DFT results

compound  case  functional  remark  result
amorphous HfO2 with 6.7 OH per nm²  reaction O-H* + Ru(cymene)(chd) → O-Ru(cymene)(chd·H)* (Ru(cymene)(chd) = (1,3-cyclohexadiene)(p-cymene)ruthenium), 1.19 nm² cell  optB88-vdW//r²SCAN+rVV10  not checked against measurements; one patch of a glass that a learned potential made  reaction energy with the products still adsorbed, referenced to the separated reactants -1.23 eV
atomic O adsorbed on GaN(0001), with NH2 on three in four of the top Ga atoms and NH3 on the rest  coverage 0.95 per nm²  r²SCAN+rVV10  the slab has an unscreened polarization field  shortest O_ads–N_surf bond distance 1.41 Å; min. d(H···O), H-bond with surface N-H as the donor 1.43 Å
clean β-Si3N4(0001) surface  surface Si atom (bonded to H and 3 N; 0.2 Å below the adsorbate-free surface's top heavy atom) beside reacted EtSH (split into C2H5S (on N and Si) and H (on Si)), surface coverage 0.67 nm⁻²  r²SCAN on r²SCAN+rVV10 geometries  the surface is metastable, as it has a lower form; other products may be lower  Bader effective charge of silicon in the ground state 2.95 e; atoms-in-molecules (AIM) charge on Si with the core vacancy present and its charge counted 2.65 e
initially clean monoclinic ZrO2(-111) with 1.5 O per nm² each replaced by 2 Br  periodic surface cell, 1.33 nm² in area  r²SCAN+rVV10  -  shift of the vacuum level from the unmodified surface, relative to the potential deep in the slab 0.77 eV